First-principles data

crystal & symmetry & theory & result \\
\hline
NaMnGe2O6 & C2/c & r²SCAN+U & effective mass m$_n$* for electrons 6° away from the a axis 1.1 m0; electron effective mass along the b axis 1.8 m0; electron effective mass at 6° from c* 8.8 m0 \\
Cs2NpPu2Se6 & C2/m & r²SCAN+rVV10 & electron effective mass along the b axis 4.0 m0; electron effective mass along a 7.2 m0 \\
zinc tungsten oxide ZnWO$_4$ & C2/c, No. 15 & r²SCAN+rVV10 & electron mass 15° off the c-axis 1.9 m0; electron effective mass along the b axis 3.7 m0; electron effective mass at 15° from the normal to the bc plane 4.6 m0 \\
gold gallium iodide AuGaI$_4$ & I$\bar{4}$, No. 82 & r²SCAN+rVV10 & electron effective mass in the ab plane 0.55 m0; electron mass parallel to the c-axis 1.1 m0 \\
ordered In$_{0.5}$Al$_{0.5}$P & P$\bar{4}$m2, No. 115 & DFT-r2SCAN & electron effective mass in the ab plane 0.53 m0; electron mass parallel to the c-axis 0.32 m0 \\
AuInS2 & Pccm & r²SCAN+rVV10 & electron mass parallel to the c-axis 0.23 m0; electron effective mass along the b axis 0.27 m0; electron effective mass along a 1.0 m0 \\
CaGa2O4 & Pna21 & DFT-r2SCAN & electron mass parallel to the c-axis 0.36 m0; electron effective mass along a 0.37 m0; electron effective mass along the b axis 0.40 m0 \\
hexagonal RbK3ZnSb2 & P63/mmc, No. 194 & r²SCAN+rVV10 & electron effective mass in the ab plane 0.25 m0; electron mass parallel to the c-axis 0.21 m0 \\
Li3Tl2Br5 & C2/m & r²SCAN+rVV10 & electron effective mass along the b axis 0.48 m0; effective mass m$_n$* for electrons 7° away from the a axis 0.67 m0; electron effective mass at 7° from c* 0.89 m0 \\
C$_{14}$H$_{10}$Cl$_2$O$_2$ & P$\bar{1}$, No. 2 & r²SCAN+rVV10 & electron mass 15° off the c-axis 1.6 m0; electron effective mass m* along a direction tilted 16° from the reciprocal axis b* 5.7 m0 \\
cesium silver chromium chloride Cs$_2$AgCrCl$_6$ & P$\bar{3}$m1, No. 164 & r²SCAN+U+rVV10 & electron effective mass in the ab plane 3.0 m0 \\
SrCaMgSi2O7 & P21 & DFT-r2SCAN & effective mass m$_n$* for electrons 3° away from the a axis 0.51 m0; electron effective mass perpendicular to that direction 0.47 m0 \\
C$_{12}$H$_6$O$_4$·2H$_2$O & P$\bar{1}$, No. 2 & r²SCAN+rVV10 & effective mass m$_n$* for electrons 3° away from the a axis 3.8 m0; electron effective mass m* along a direction tilted 30° from the reciprocal axis b* 5.0 m0; electron effective mass along a direction 9° from [01$\bar{1}$] 9.1 m0 \\
VSiF$_6$ & R$\bar{3}$, No. 148 & r²SCAN+U & electron effective mass in the ab plane 5.0 m0; electron mass parallel to the c-axis 3.1 m0 \\
sodium cerium protactinium sulfide Na$_3$Ce$_3$PaS$_8$ & R$\bar{3}$m, No. 166 & r²SCAN+rVV10 & electron effective mass in the ab plane 8.1 m0; electron mass parallel to the c-axis 3.0 m0 \\
AgN2Br & Amm2 & r²SCAN+rVV10 & electron effective mass along the b axis 0.27 m0; electron mass parallel to the c-axis 0.30 m0; electron effective mass along a 5.1 m0 \\
SnZnTeO$_6$ & P$\bar{3}$1c, No. 163 & DFT-r2SCAN & electron effective mass in the ab plane 0.26 m0; electron mass parallel to the c-axis 0.29 m0 \\
C$_4$HF$_3$N$_2$O & P2$_1$/c, No. 14 & r²SCAN+rVV10 & electron effective mass along the b axis 1.4 m0 \\
cesium bismuth fluoride Cs$_3$Bi$_2$F$_9$ & P321, No. 150 & DFT-r2SCAN & electron effective mass in the ab plane 3.2 m0; electron mass parallel to the c-axis 6.6 m0 \\
lithium americium oxide Li$_5$AmO$_5$ & C2/m, No. 12 & DFT-r2SCAN & electron effective mass along the b axis 2.0 m0; electron effective mass at 10° from c* 19 m0 \\
cesium potassium thallium fluoride Cs$_2$KTlF$_6$ & C2/m, No. 12 & DFT-r2SCAN & electron effective mass at 7° from the normal to the bc plane 0.90 m0; electron effective mass perpendicular to that direction 0.89 m0 \\
C$_{22}$H$_{20}$F$_{12}$HgN$_4$P$_2$ & P$\bar{1}$, No. 2 & r²SCAN+rVV10 & electron effective mass along a 1.5 m0 \\
rubidium neodymium actinium sulfide Rb$_3$NdAc$_2$S$_6$ & C2/m, No. 12 & r²SCAN+rVV10 & electron effective mass along the b axis 0.55 m0; m$_e$* (⊥ bc) 0.58 m0; electron mass parallel to the c-axis 0.67 m0 \\
intermetallic Hf$_2$FeNiBi$_2$ & I$\bar{4}$2d, No. 122 & DFT-r2SCAN & electron effective mass in the ab plane 0.76 m0; electron mass parallel to the c-axis 1.3 m0 \\